DFT results

compound	case	theory	remark	nuclear quadrupole coupling constant C_Q of ¹⁷O [MHz]	EFG tensor asymmetry
underdense amorphous InGaZnO4 of density 5.24 g/cm³	O atom (bonded to 1 In and 2 Zn at 1.90 to 2.05 Å), pristine structure from quench run 7	r2SCAN	such values missed their lab check; a learned potential made the glass	5.36	0.54